Calculated properties

DFT-r2SCAN run on CaAg2O4 (I41/a) finished: bulk modulus = 111 GPa
DFT-r2SCAN run on Ag2 F5 Pd1 (Immm, #71) finished: bulk modulus = 65 GPa
DFT-r2SCAN run on In1 O6 Pd1 Ta1 (P4₂nm, #102) finished: bulk modulus = 217 GPa
DFT-r2SCAN run on HfPo (P63/mmc) finished: bulk modulus = 91 GPa
DFT-r2SCAN run on ordered LaRhGe₀.₅Si₀.₅ (P4mm, #99) finished: bulk modulus = 59 GPa
r2SCAN+U run on Mn2 O3 (C2/c, #15) finished: bulk modulus = 160 GPa; vs lab value: Mn2 O3 (phase not stated): bulk modulus 169.1 GPa
DFT-r2SCAN run on Al3 Fe1 Mn2 (P4/mmm, #123) finished: bulk modulus = 120 GPa
DFT-r2SCAN run on MgIrP (P21/c) finished: bulk modulus = 119 GPa